Simulation summary

Crystal, Space group, Case, Method, Remark, Result
otherwise clean GaN(10-10), -, "reaction In(CH3)3(g) + NH2* → NH(In(CH3)2)* + CH4(g) (exchange with a surface group; the two bonds swap partners) at a surface Ga atom, a neighbouring N bears H, 1.32 nm² cell", r2SCAN+rVV10, not checked against measurements; other bonds change too, "ΔE_rxn from the separated reactants to the separated products -2.38 eV; product-complex energy relative to the separated reactants (products adsorbed, not yet desorbed) -2.49 eV; energy needed to release the adsorbed product into the gas phase 0.11 eV"
clean W(110), -, "tricarbonyl(trimethylenemethane)ruthenium adsorbed on a full inhibitor layer of butanethiol (bound by BuSH → C4H9* + S* + ½ H2; 2.7 per nm²), less one molecule per cell,, supercell area of 1.48 nm²", rev-vdW-DF2//r2SCAN+rVV10, "not checked against measurements; the inhibitors move aside, over an unknown barrier", non-dissociative adsorption energy (negative if bound) -3.52 eV
zinc-blende SiGe, -, "vacancy on the silicon sublattice (V_Si), an ordered alloy, charge +1, spin 1/2, about C3v symmetry, nucleus: Si with 4 Ge at 2.40 to 2.41 Å, 2.41 Å from the atom with the most spin, mean of 3 alike", DD-PBE0 on HSE06 geometries, sensitive to the k-mesh; the isotropic part lacks core polarization, isotropic part of the ²⁹Si hyperfine tensor -9.93 MHz; ²⁹Si anisotropic hyperfine parameter b (with A∥ = a + 2b) -4.11 MHz
As on a Si site at the Σ5 (310)[001] symmetric tilt grain boundary of CaF2-type NiSi2, -, areal solute density 1/0.92 nm⁻², RPBE, not checked against measurements; the fracture surfaces are metastable; the cut leaves faces that lie above the crystal's plain ones, "free-surface minus interface segregation energy per solute atom (Rice-Wang, negative = embrittling), with the solute at its as-cleaved surface site -0.45 eV"
F/a-Al2O3 at 7.2 F atoms nm⁻², -, "surface Al atom (bonded to F and 4 O, and to N of the adsorbate; 1.7 Å below the adsorbate-free surface's top heavy atom) beside intact adsorbed N2H4, coverage 0.90 × 10¹⁴ cm⁻²", r2SCAN on r2SCAN+rVV10 geometries, "one small patch, and a learned potential made the glass; the surface is metastable, as it has a lower form", "Bader effective charge of aluminum in the ground state 2.51 e; Al Bader charge (core-hole state, incl. hole charge) 2.95 e"
pseudomorphic rhenium on aluminum (100), -, -, RPBE, the same calculation in r2SCAN+rVV10 missed its lab check on wetting, film growth energy per atom for ML 1 with unstrained bulk metal as the reference (negative sign = wetting) 1.50 eV; energy change per atom on transferring metal from its unstrained bulk to monolayer 2 -0.44 eV; energy change per atom on transferring metal from its unstrained bulk to monolayer 3 0.31 eV; areal energy cost of depositing the first monolayer from the bulk metal (negative if favorable) 2.92 J/m²; Eb(1 ML) = (E_slab + N E_atom − EML/slab)/N 5.54 eV; energy per atom to bury the first monolayer beneath the top substrate layer -1.23 eV
ZnInGaO4, R3m, "Cr on In's site, ordered model, neutral, 3 unpaired electrons, 1e20 defects/cm³, averaged over directions", HSE06 (partly with r2SCAN force constants) + T-matrix and Boltzmann transport, "the same calculation in r2SCAN missed its lab check; leaves out scattering by the defect's spin or reorientation; the real, disordered material conducts heat much less well; probably a little high, from the phonon mesh", lattice thermal conductivity reduction at 300 K 5.9 %; thermal resistivity increment ΔW (300 K) 2.5 m K/kW
the transition state of the gas-phase reaction Ru(EtCp)2 + Si(OH)(NH2)3 → Ru(OSi(NH2)3)(EtCp) + EtCpH, -, singlet path; second reactant: a molecular model of a silanol on nitride; surface modeled: silicon nitride; EtCpH: 1-ethylcyclopentadiene, ωB97X-D3(BJ), "another of the model's groups binds in the highest saddle, which may lie too low", d(Ru–C) of the breaking bond 2.40 Å; Ru–C Mayer BO (bond being broken) 0.87; d(H–O) of the breaking bond 1.21 Å; H–O Mayer BO (bond being broken) 0.41; r_Ru–O (forming bond) 2.19 Å; BO_Mayer(Ru–O) of the forming bond 0.34
CuAl2 (copper dialuminide), I4/mcm, "freestanding nanowire (growth direction [100], diameter 1.35 nm), modeled as a periodic Al40Cu20 cell of 60 atoms", r2SCAN, partly reconstructed from the ideal cut, average bond length change upon relaxation from the ideal cut -0.9 %; greatest width of the nanowire between atomic centres 12.5 Å
zinc-blende boron monophosphide, F-43m, "oxygen substitutional on phosphorus (O_P), +1 charge state, excluding phonon scattering by free carriers", r2SCAN + T-matrix and Boltzmann transport, this method missed its lab check on dopants that give free carriers, "κ_lat(300 K) at a defect concentration of 1×10¹⁷ cm⁻³ 472 W/mK; lattice thermal conductivity κL (300 K, 1e18 defects/cm³) 464 W/mK; lattice thermal conductivity κl (300 K, 1e19 defects/cm³) 401 W/mK; κ_latt(300 K) at a defect concentration of 1×10²⁰ cm⁻³ 212 W/mK; lattice thermal conductivity at 300 K for a defect concentration of 1 × 10²¹ cm⁻³ 72.7 W/mK"
an isolated pair of neutral Cr and In atoms, -, "lowest electronic state found, head-on collision, by centre-of-mass energy", scalar-relativistic Hartree-Fock, not checked against measurements, minimum interatomic separation R_min in a collision at 1 eV 2.298 Å; minimum interatomic separation R_min in a collision at 3 eV 2.045 Å; minimum interatomic separation R_min in a collision at 10 eV 1.725 Å; minimum interatomic separation R_min in a collision at 30 eV 1.427 Å; minimum interatomic separation R_min in a collision at 100 eV 1.117 Å; minimum interatomic separation R_min in a collision at 300 eV 0.842 Å
SiHCl3 adsorbate on the Ni/Si-terminated NiSi(111) facet, -, -, detailed balance with unit sticking on rev-vdW-DF2, this method missed its lab check on binding energies, log10 of the desorption rate constant in s⁻¹ at 200 °C 12.2; log10 of the desorption rate constant in s⁻¹ at 300 °C 12.7; log10 of the desorption rate constant in s⁻¹ at 400 °C 13.1